{"compound": "Rb3As9P2", "space_group": "Pbcn, No. 60", "method": "r2SCAN+rVV10", "calculated density [g/cm³]": 3.69, "ΔE vs. competing phases [meV atom⁻¹]": 14, "E_coh [eV/atom]": 2.98}